Simulation summary

Within r²SCAN+D3(BJ)-ATM, a neutral missing Cd atom (site 3 of 3) in Cd3B2O6 (P-1) (44-site supercell) is found to have a net spin magnetisation per cell of 2 μ_B and a maximum local spin moment of 0.388 μ_B.
Within DFT (r2SCAN), an As-on-Te substitution (site 6 of 6) in Cd3HgZn2Te6 (P3m1) (dopant: As, 4.17%) (remark: doubtful: the moment doesn't fit the electron count, so bands are partly filled on this k-mesh) is found to have a net spin magnetisation per cell of 0.555 μ_B and a maximum local spin moment of 0.077 μ_B.
A neutral F interstitial in MgCu2O4 (I41/amd) (28-site supercell) was studied in DFT (r2SCAN), where its net spin magnetisation per cell equals 1 μ_B and its maximum local spin moment equals 0.509 μ_B.
A Si-on-Ga substitution (site 1 of 3) in MnGa (R-3m) (substituted fraction x = 1/13) was studied in DFT (r2SCAN) (remark: doubtful), where its net spin magnetisation per cell equals 35.42 μ_B.
A Pd-on-Cu substitution in chalcopyrite CuBSe2 (dopant: Pd, 6.25%) was studied in DFT (PBEsol), where its net spin magnetisation per cell equals 0.953 μ_B and its maximum local spin moment equals 0.315 μ_B.
Ga substituting for Zn in ZnAl2Te4 (P-42m) (1 in 4) was studied in hybrid DFT (HSE06) (remark: doubtful), where its net spin magnetisation per cell equals 0.500 μ_B and its maximum local spin moment equals 0.126 μ_B.
A neutral H interstitial in orthorhombic BiF3 (32-site supercell) was studied in DFT (PBEsol), where its net spin magnetisation per cell equals 1 μ_B and its maximum local spin moment equals 0.186 μ_B.
A Zn-on-Si substitution (site 2 of 2) in 4H-SiC (P63mc) (substituted fraction x = 1/16) was studied in DFT (PBEsol) (remark: doubtful), where its net spin magnetisation per cell equals 0.183 μ_B and its maximum local spin moment equals 0.021 μ_B.
A P-on-O substitution (5-fold site) in MgV2O6 (C2/m) (substituted fraction x = 1/36) was studied in DFT (PBEsol), where its net spin magnetisation per cell equals 1 μ_B and its maximum local spin moment equals 0.542 μ_B.
A P-on-O substitution (site 1 of 3) in brownmillerite Sr2In2O5 (substituted fraction x = 1/20) was studied in PBEsol+SOC, where its net spin magnetisation per cell equals 0.999 μ_B, its maximum local spin moment equals 0.333 μ_B and its highest atom-resolved orbital moment mL in absolute value equals 0.000 μ_B.
Within DFT (r2SCAN), a vanadium-on-Hf substitution (site 2 of 2) in Hf3Pd4Bi2Sb2 (Fmm2) (substituted fraction x = 1/9) is found to have a net spin magnetisation per cell of 1 μ_B and a maximum local spin moment of 1.998 μ_B.
V4O9Br (Cm) (mid pair) was studied in DFT (r2SCAN), where its net spin magnetisation per cell equals 2 μ_B and its maximum local spin moment equals 0.567 μ_B.
A Li-on-Na substitution in ordered K0.5Na0.5RuO3 (C2/c) (dopant: Li, 16.7%) was studied in DFT (r2SCAN) (remark: not the ground state), where its net spin magnetisation per cell equals 12 μ_B and its maximum local spin moment equals 0.483 μ_B.
Mo substituting for Nb in Ba2AlNbO6 (Fm-3m) (1 in 4) was studied in DFT (PBEsol), where its net spin magnetisation per cell equals 1 μ_B and its maximum local spin moment equals 0.535 μ_B.
Within AK13, C substituting for N (next to 2 Ga and 2 In) in InGa4N5 (Imm2) (1 in 15) is found to have a net spin magnetisation per cell of 0.998 μ_B and a maximum local spin moment of 0.358 μ_B.
A Sn-on-Sc substitution in thortveitite-type Sc2Ge2O7 (C2/m) (substituted fraction x = 1/6) was studied in DFT (r2SCAN), where its net spin magnetisation per cell equals 1 μ_B and its maximum local spin moment equals 0.235 μ_B.
A neutral Ga-on-Se antisite (site 3 of 3) in ordered In0.75Ga0.25Te0.25Se0.75 (Pmn21) (32-site supercell) was studied in HSE06+D3(BJ) (remark: doubtful), where its net spin magnetisation per cell equals 1 μ_B.
Within BEEF-vdW, a Ge-on-P substitution (next to 4 Al) in In3Al3P2As4 (P3m1) (substituted fraction x = 1/6) (remark: doubtful: the moment doesn't fit the electron count, so bands are partly filled on this k-mesh) is found to have a net spin magnetisation per cell of 0.551 μ_B and a maximum local spin moment of 0.077 μ_B.
A Co-on-Fe substitution in FeAsO4 (C2) (substituted fraction x = 1/4) was studied in DFT-LDA, where its net spin magnetisation per cell equals 1 μ_B and its maximum local spin moment equals 3.991 μ_B.
Within DFT (PBEsol), a neutral In vacancy (site 2 of 2) in Li2In2SiS6 (Cc) (44-atom cell) is found to have a net spin magnetisation per cell of 1 μ_B and a maximum local spin moment of 0.331 μ_B.
A neutral missing Sb atom (next to 1 Al and 3 In) in InAl2As2Sb (P3m1) (48-site supercell) was studied in DFT (PBEsol) (remark: doubtful: the moment doesn't fit the electron count, so bands are partly filled on this k-mesh), where its net spin magnetisation per cell equals 0.742 μ_B and its maximum local spin moment equals 0.071 μ_B.
Within DFT (PBEsol), a Hf-on-Pb substitution in rock-salt PbSe (Fm-3m) (dopant: Hf, 6.25%) (remark: doubtful: the moment doesn't fit the electron count, so bands are partly filled on this k-mesh) is found to have a net spin magnetisation per cell of 0.750 μ_B and a maximum local spin moment of 0.072 μ_B.
A neutral Rb vacancy (7-fold site) in Rb2TeSe2 (Cc) (30-atom cell) was studied in DD-PBE0 (remark: doubtful), where its net spin magnetisation per cell equals 1 μ_B.
Within DFT (r2SCAN), a neutral missing O atom (next to 1 Co and 1 Ge) in melilite-type Ba2CoGe2O7 (24-site supercell) is found to have a net spin magnetisation per cell of 6 μ_B and a maximum local spin moment of 2.550 μ_B.
An I-on-Se substitution (next to 3 Ti) in TiSn2S2Se4 (P-3m1) (substituted fraction x = 1/16) was studied in r²SCAN+D3(BJ) (remark: doubtful), where its net spin magnetisation per cell equals 0.999 μ_B and its maximum local spin moment equals 0.291 μ_B.
Within LDA (VWN), a neutral F interstitial in ordered Mg0.75Cd0.125Zn0.125O (C2/m) (32-site supercell) is found to have a net spin magnetisation per cell of 1 μ_B and a maximum local spin moment of 0.424 μ_B.
Within LDA+U, a Fe-on-Zn substitution (site 1 of 2) in Zn3V2O8 (Cmce) (substituted fraction x = 1/6) is found to have a net spin magnetisation per cell of 4 μ_B and a maximum local spin moment of 3.611 μ_B.
A neutral Zn-on-Al antisite in ordered ZnIn0.5Al1.5O4 (R-3m) (28-site supercell) was studied in DFT (r2SCAN), where its net spin magnetisation per cell equals 1 μ_B and its maximum local spin moment equals 0.149 μ_B.
Within DFT (r2SCAN), a Sn-on-Co substitution in Mn2CoAl (F-43m) (substituted fraction x = 1/8) (remark: doubtful: the run may have ended in a false, metastable or unconverged electronic or spin state) is found to have a net spin magnetisation per cell of 69 μ_B and a maximum local spin moment of 3.889 μ_B.
A Zr-on-Sn substitution in Sn6SiO8 (I-4m2) (substituted fraction x = 1/12) was studied in DFT (PBEsol) (remark: doubtful: the moment doesn't fit the electron count, so bands are partly filled on this k-mesh), where its net spin magnetisation per cell equals 0.597 μ_B and its maximum local spin moment equals 0.041 μ_B.
Within RS-DDH, a Ge-on-P substitution (site 1 of 3) in AlB4P3As2 (R3m) (substituted fraction x = 1/12) (remark: doubtful) is found to have a net spin magnetisation per cell of 0.000 μ_B and a maximum local spin moment of 0.000 μ_B.
Within DFT (PBEsol), a Ge-on-Al substitution (next to 3 P and 1 Sb) in ordered AlP0.2As0.2Sb0.6 (R3m) (substituted fraction x = 1/20) (remark: doubtful: the moment doesn't fit the electron count, so bands are partly filled on this k-mesh) is found to have a net spin magnetisation per cell of 0.556 μ_B and a maximum local spin moment of 0.089 μ_B.